DFT results

We ran ωB97M-V/SMD//B3LYP-D4 with no outer waters on the formation of [Zr(C$_{2}$H$_{3}$O$_{2}$)(OH)(H$_{2}$O)$_{6}$]²⁺ from [Zr(OH)$_{2}$(H$_{2}$O)$_{6}$]²⁺ and C$_{2}$H$_{4}$O$_{2}$ in aqueous solution with release of H$_{2}$O (ligand, in any protonation state: acetate) (remark: not checked against measurements, and ωB97M-V/SMD's mean absolute error on binding constants is 8.1 log units) and found that its log_10 K (25 °C) is 1.3 and its standard Gibbs free energy change for the reaction at 25 °C is -7.5 kJ/mol.